DFT results

DFT (LDA) gives a sheet of Ga2TeSe (remark: doubtful) an electron affinity χ of 3.98 eV.

PBE+D3(BJ) gives monoclinic Ga4TeSe3 (P2/m) (+1.5% isotropic strain within the (001) plane) (remark: doubtful: the gap is so narrow that the bands may be inverted) an electron effective mass of 0.08 mₑ.

EAM (force field) predicts that orthorhombic TiMo (Cmmm) (remark: doubtful: it relaxed to a cell whose proportions differ from the given one's by over 8%) has a shear modulus (VRH average) of 74.22 GPa, a VRH-averaged elastic modulus E of 193.9 GPa, a ν_VRH of 0.306, a longitudinal wave velocity of the polycrystalline aggregate of 6.065 km s⁻¹, an aggregate shear-wave velocity V_S of 3.204 km s⁻¹ and a θ_D^el of 418.7 K.

PET-OMat-S (machine-learned potential) predicts that lonsdaleite Ge (-2% isotropic strain within the (0001) plane) has a lowest optical-branch frequency at the BZ center (negative for an imaginary mode) of 52.20 1/cm.